DFT results

Sr3As4 (110)/Mg2NF (001) stack
functional: r²SCAN+rVV10 with HSE06 band edges
Ev(Sr3As4) - Ev(Mg2NF): 1.03 eV
Ec(Sr3As4) - Ec(Mg2NF): -1.51 eV

RbPrSe2 (10-11)/BaTe3 (100) stack
functional: r²SCAN+rVV10 with HSE06 band edges
remark: 4f levels left out
Ev(RbPrSe2) - Ev(BaTe3): -0.509 eV
Ec(RbPrSe2) - Ec(BaTe3): 0.623 eV

CuCrO2 (11-20)/BaBr2 (001) stack
functional: r²SCAN+rVV10 with HSE06 band edges
Ev(CuCrO2) - Ev(BaBr2): 1.35 eV
Ec(CuCrO2) - Ec(BaBr2): -0.581 eV

MgNiSi2 (P21/m)
functional: DFT-r2SCAN
remark: the crystal is unstable
energy released on reaction with solid magnesium: 0.35 eV per Mg atom

Nb2CP MAX phase
functional: DFT-r2SCAN
magnetization M: 0.00 Bohr magnetons per atom

ZnSe (100)/Sr3Sn2O7 (100) stack
functional: r²SCAN+rVV10 with HSE06 band edges
Ev(ZnSe) - Ev(Sr3Sn2O7): 1.84 eV
Ec(ZnSe) - Ec(Sr3Sn2O7): 0.0516 eV

MoSeTe on PtTeSe
functional: r²SCAN+rVV10 with HSE06 band edges
remark: this method failed a lab check: barrier for holes
Ev(PtTeSe) - Ev(MoSeTe): -0.430 eV

CuGaS2 (101)/Ge3N4 (10-10) stack
functional: r²SCAN+rVV10 with HSE06 band edges
Ev(CuGaS2) - Ev(Ge3N4): 0.0689 eV
Ec(CuGaS2) - Ec(Ge3N4): -1.57 eV

P6/mmm YSi2(10-10) on P42/nmc ZrO2(001)
functional: r²SCAN+rVV10
minimum atom–atom distance between film and substrate: 1.74 Å
interface dipole potential step ΔV: 0.113 eV

CuSe2 (010) contact to Si2N2O (110)
functional: r²SCAN+rVV10 with HSE06 band edges
remark: this method failed a lab check: a barrier's change between two metals on one substrate
n-SBH: 4.69 eV
p-SBH: 1.96 eV

LaOI/PtSe2 vdW heterojunction
functional: r²SCAN+rVV10 with HSE06 band edges
Ec(LaOI) - Ec(PtSe2): 1.58 eV

F-43m AlSb(110) on Cc Ga2S3(010)
functional: r²SCAN+rVV10
minimum atom–atom distance between film and substrate: 2.27 Å

Li (110)/AlInP2 (100) [zincblende (110)]
functional: r²SCAN+rVV10
minimum atom–atom distance between film and substrate: 2.34 Å
interface dipole potential step ΔV: -0.904 eV

Y3ScO6 (R-3)
functional: DFT-r2SCAN
magnetization M: 0.00 Bohr magnetons per atom

I-42d CuAlSe2(110) on Fm-3m CeO2(110)
functional: r²SCAN+rVV10
work of separation per unit area: 1.71 J m⁻²
minimum atom–atom distance between film and substrate: 1.75 Å
interface dipole potential step ΔV: 1.89 eV

RbCl (100)/InSb (100) stack
functional: r²SCAN+rVV10 with HSE06 band edges
Ev(RbCl) - Ev(InSb): -3.67 eV
Ec(RbCl) - Ec(InSb): 2.53 eV